DFT-PBEsol predicts that a neutral Sc-on-Al antisite (site 1 of 2) in Sc5Al3N8 in Cmm2 (32-atom cell, from the pure elements) has a defect formation energy of -1.45 eV.